r²SCAN with HSE06 band edges run on VGe2 contact on AlN(10-10) (remark: this method failed its lab check) finished: electron barrier height = 2.22 eV, hole barrier height = 3.39 eV
r²SCAN+rVV10 run on Ru(0001) on top of InSe(0001) (P-6m2) (remark: this method failed a lab check: work of separation) finished: work of separation = 1.12 J/m2
r²SCAN+rVV10 run on YAg(100) on top of AlGaAs2(001) [zincblende (100)] finished: minimum interfacial distance = 2.77 Å, interfacial dipole = -0.71 eV
r²SCAN+rVV10 run on P63/mmc Ti2AlN(0001) on P63/mmc SrAgP(0001) finished: minimum interfacial distance = 2.43 Å, interfacial dipole = 0.61 eV
r²SCAN+rVV10 run on Pmmn TaNi3(001) on P63/mmc BN(0001) (remark: this method failed a lab check: work of separation) finished: work of separation = 0.78 J/m2
r²SCAN+rVV10 run on MgSiAs2(001)/MgGeAs2(001) interface, fit 2 (remark: not checked against measurements) finished: valence-band offset (MgSiAs2 minus MgGeAs2) = -0.18 eV, conduction-band offset (MgSiAs2 minus MgGeAs2) = 0.04 eV
DFT-r2SCAN run on IrGe contact on GaAs(110) finished: interface energy E_int = 0.89 J/m2
r²SCAN+rVV10 run on RbLaSe2(0001) on top of Sb2Te3(0001) finished: work of separation = 0.26 J/m2, minimum interfacial distance = 3.83 Å, interfacial dipole = -2.17 eV
r²SCAN+rVV10 with HSE06 band edges run on I41md NbP(001) on Fm-3m PbTe(100) (remark: this method failed a lab check: a barrier's change between two metals on one substrate) finished: hole barrier height = 0.22 eV
r²SCAN+rVV10 run on YGa2(0001) on top of PbS(111) (remark: this method failed a lab check: work of separation) finished: work of separation = 2.39 J/m2
r²SCAN+rVV10 run on Rh(001)/HfSiO4(101) (zircon structure) (remark: this method failed a lab check: a work of adhesion's change between two substrates) finished: work of separation = 1.87 J/m2, work of adhesion W_ad (at most 2γ_metal) = 1.87 J/m2, contact angle θ = 113 °
r²SCAN with HSE06 band edges run on crystalline Hf/HfO2, with 2 O/nm² at the interface (remark: a learned potential made the glass; doubtful) finished: hole barrier height = 4.412 eV